First-principles data

With HSE06@PBE, we obtain for a (010) slab of AgTlTe in Pnma (9.7 Å film) an electron affinity of 3.42 eV.

With PBE+D3(BJ), we obtain for a nanosheet of BiSb3Te6 in Cm (3 layers) a cleavage energy of 0.46 J/m².

Calculations on a (100) slab of TiSiO4 in Cmmm (9.4 Å film) with LDA yield a calculated band gap of 0.63 eV.

With HSE06@PBE, we obtain for a (010) slab of ordered Ge0.5Si0.5O2 in P21212 (9.4 Å film) a calculated smallest direct gap of 4.989 eV.